Within DFT-PBEsol, Al6N5P (P3m1) is found to have a lattice constant a of 3.203 Å, a lattice constant c of 15.86 Å, a density of 3.098 g/cm³ and a mean distance to the nearest neighbour of 1.932 Å.
Within DFT (LDA), TaWS$_2$Se$_2$ (P3m1, trigonal) is found to have a density of states within about 0.4 eV of the Fermi level of 0.341 states/eV per atom.
VMo$_2$CrN$_4$ (P$\bar{6}$m2, hexagonal) was studied in MACE-MPA-0 (machine-learned potential), where its elastic constant C44 equals 166.8 GPa, its Poisson's ratio (Hill average) equals 0.293, its longitudinal speed of sound in a polycrystal equals 8.939 km/s, its transverse speed of sound in a polycrystal equals 4.838 km/s and its elastic Debye temperature equals 764.4 K.
Within DFT-r2SCAN, Ti$_2$NbCo$_4$Al$_5$ (Pm, monoclinic) (-1.5% biaxial strain parallel to (100)) is found to have a density of states within about 0.4 eV of the Fermi level of 0.705 states/eV per atom.